Simulation summary

formula; symmetry; system; functional; remark; energy of the lowest plasmon for the best-conducting or the mean polarisation [eV]
ZnGa; I41md, No. 109; -; r2SCAN, for the best-conducting or the mean polarisation; above a zero of ε1 at 1.06 eV that is too damped to count; 13.62
Sr2LaO3; C2/m, No. 12; -; r2SCAN+rVV10, for the best-conducting or the mean polarisation; -; 2.15
double perovskite Sr2TiMoO6; Fm-3m, No. 225; -; r2SCAN, for the best-conducting or the mean polarisation; -; 0.82
Ca4ZrN3; P21/m; wavelength: 633, thickness: 10; r2SCAN, for the best-conducting or the mean polarisation; -; 1.68
Li2MgGe3; Cmcm, No. 63; wavelength: 633, thickness: 10; r2SCAN, for the best-conducting or the mean polarisation; above a zero of ε1 at 1.75 eV that is too damped to count; 14.95
HfTaC2; R-3m, No. 166; -; r2SCAN, for the best-conducting or the mean polarisation; above a zero of ε1 at 1.97 eV that is too damped to count; 22.50
MgGe; P4/mmm; -; r2SCAN, for the best-conducting or the mean polarisation; -; 14.67
BiPd3Te2; P63/mmc; wavelength: 1000, thickness: 10; r2SCAN, for the best-conducting or the mean polarisation; above a zero of ε1 at 4.27 eV that is too damped to count; 16.32
Ti7Ge2N10; P-3m1, No. 164; -; r2SCAN, for the best-conducting or the mean polarisation; -; 2.12
SmCuAsO; P4/nmm, No. 129; -; r2SCAN+rVV10, for the best-conducting or the mean polarisation; -; 1.61
CdIn; Cmcm, No. 63; -; r2SCAN, for the best-conducting or the mean polarisation; -; 9.58
Ca3Sc4O8; C2/m, No. 12; -; r2SCAN, for the best-conducting or the mean polarisation; -; 2.14
Nd3Th4N7; R3, No. 146; wavelength: 633, thickness: 10; PBEsol, for the best-conducting or the mean polarisation; -; 1.94
SrMg3Hg2; P6/mmm; -; r2SCAN, for the best-conducting or the mean polarisation; -; 9.47
Y2Sc4SiS5; C2/m, No. 12; -; r2SCAN, for the best-conducting or the mean polarisation; above a zero of ε1 at 1.83 eV that is too damped to count; 18.39
SrMg3Cd2; P6/mmm, No. 191; -; r2SCAN, for the best-conducting or the mean polarisation; -; 8.99
Pd3CuIn4; Im-3m, No. 229; -; r2SCAN, for the best-conducting or the mean polarisation; above a zero of ε1 at 3.98 eV that is too damped to count; 11.70
Co2Ti10N5I3; P-4m2, No. 115; wavelength: 555, thickness: 200; r2SCAN, for the best-conducting or the mean polarisation; above a zero of ε1 at 1.93 eV that is too damped to count; 15.66
Li4Cu8GeSi3; Pm-3m; -; r2SCAN, for the best-conducting or the mean polarisation; -; 2.09
BiTe; R3m, No. 160; -; r2SCAN+rVV10, for the best-conducting or the mean polarisation; above a zero of ε1 at 0.22 eV that is too damped to count; 16.48
Mn3FeGe2; Ibam, No. 72; -; r2SCAN, for the best-conducting or the mean polarisation; above a zero of ε1 at 0.91 eV that is too damped to count; 17.62
Ni2V8O15; C2/c, No. 15; -; r2SCAN, for the best-conducting or the mean polarisation; above a zero of ε1 at 0.29 eV that is too damped to count; 11.22
Sc3Zr3TaN8; C2/m, No. 12; -; r2SCAN, for the best-conducting or the mean polarisation; -; 1.78
NaWN2; R-3m; -; r2SCAN, for the best-conducting or the mean polarisation; above a zero of ε1 at 1.78 eV that is too damped to count; 13.06